First-principles data

compound  symmetry  method  formation energy from the elements [eV atom⁻¹]
Rb2TaNbO6  Imm2  DFT (r2SCAN)  -2.76